DFT-r2SCAN predicts that copper thiophosphate in I-42m, no. 121 has a strongest Raman line of 361 cm-1, a strongest Raman line percent of area of 50, a strongest Raman line efficiency of 23000 ×10⁻⁹ per cm per sr, a total Raman efficiency of 46000 ×10⁻⁹ per cm per sr and a mean electronic permittivity of 9.10.